Calculated properties

## Sr3Fe2O7 (I4/mmm)
r2SCAN results
remark: the magnetic order is undecided
magnetic moment per atom: 0.7 μB/atom

## InTi2Zn (P4/mmm)
r2SCAN results
magnetic moment per atom: 0.0 μB/atom

## Cu2O2Sr (I41/amd)
r2SCAN+U results
magnetic moment per atom: 0.0 μB/atom

## CaN2Ta (R-3m)
r2SCAN results
magnetic moment per atom: 0.0 μB/atom

## FeIn3 (P42/mnm)
r2SCAN results
magnetic moment per atom: 0.5 μB/atom

## ordered InAs0.5P0.5 (P-4m2)
B3LYP results
magnetic moment per atom: 0.0 μB/atom

## Ba5Bi2O2 (C2/m)
r2SCAN results
magnetic moment per atom: 0.0 μB/atom

## BiPtY (F-43m)
PBEsol results
magnetic moment per atom: 0.0 μB/atom

## LaPdSi2 (Cmcm)
r2SCAN results
magnetic moment per atom: 0.0 μB/atom

## Ba2YBiO6 (Fm-3m)
HSE06+D3 results
magnetic moment per atom: 0.0 μB/atom

## Hg3SeTe2 (Imm2)
r2SCAN+rVV10 results
magnetic moment per atom: 0.0 μB/atom

## ReSc2Si2 (C2/m)
r2SCAN results
magnetic moment per atom: 0.0 μB/atom

## Ba3DyIrO9Ru (P63mc)
r2SCAN results
remark: 4f moments left out
magnetic moment per atom: 0.0 μB/atom

## AlGeSe3 (P-31m)
optB86b-vdW results
magnetic moment per atom: 0.0 μB/atom

## Mn2CuAl3 (Cmmm)
r2SCAN results
remark: the magnetic order is undecided
magnetic moment per atom: 0.0 μB/atom

## HgIn4Te3 (C2/m)
r2SCAN results
magnetic moment per atom: 0.0 μB/atom